DFT results

When the (131) surface of Sc6AsSe5 (C2/m) is calculated with r2SCAN meta-GGA, the surface energy is 0.55 J/m². We ran DFT-LDA on the (171) surface of Hf2CuGe4 (Cmcm) and found that its surface energy is 1.64 J/m². When the (001) surface of CuGaSnSe4 (I-4) is calculated with r2SCAN meta-GGA, the surface energy is 0.48 J/m². We ran r2SCAN meta-GGA on the (001) surface of Sc3As2Te (I4/mmm) and found that its surface energy is 0.48 J/m². When the (001) surface of AgCdAlTe3 (I-42d) is calculated with r2SCAN meta-GGA, the surface energy is 0.34 J/m². We ran r2SCAN meta-GGA on the (001) surface of Bi5Fe2O12 (C2/m) (remark: perhaps lowered by a distortion) and found that its surface energy is 0.29 J/m². When the (11-23) surface of Cd4ZnS5 (R3m) is calculated with r2SCAN+rVV10 (remark: may be polar), the surface energy is 0.68 J/m². When the (01-15) surface of TeO3 (R-3c) is calculated with r2SCAN meta-GGA, the surface energy is 1.56 J/m².